Computed values

When Li₂TcO₃ in C2/c, no. 15 is calculated with r2SCAN, the computed least direct gap is 1.96 eV.
We ran r2SCANh on ZnBe2N2 in C2/m and found that its computed least direct gap is 3.73 eV and its density is 4.54 g/cm³.